First-principles data

non-crystalline SiO2 carrying 4.1 OH per nm² of surface, C atom (in a molecule with no bond to the surface; bonded to 3 H and C; C-C 1.52 Å) of intact adsorbed (2,4-dimethylpentadienyl)(ethylcyclopentadienyl)ruthenium, θ = 0.69 nm⁻²
functional: PBEsol ΔSCF on r2SCAN+rVV10 geometries
remark: its lab check passed, but had no case like this; one small patch, and a learned potential made the glass; the surface is metastable, as it has a lower form
C 1s core-level binding energy (CLBE, from the surface's pre-adsorption vacuum level, aligned to one measured peak): 289.81 eV

bare Si(100) in the p(2×2) buckled-dimer reconstruction, C atom (bonded to 2 H and C, and to Si of the surface; one of 2 alike) of intact adsorbed C2H4, θ = 0.85 nm⁻²
functional: r2SCAN ΔSCF on r2SCAN+rVV10 geometries
C 1s core-level binding energy (CLBE, from the surface's pre-adsorption vacuum level, aligned to one measured peak): 288.86 eV